crystal & method & work of separation W_sep [J/m^2] & shortest interatomic distance across the interface [Å] & interfacial dipole energy [eV] \\
\hline
GeSb₂Te₄(0001) [R3̄m]/Ag₂ZnSnS₄(110) [I4̄2m] stack & r2SCAN+rVV10 & 0.32 & 2.96 & -0.90 \\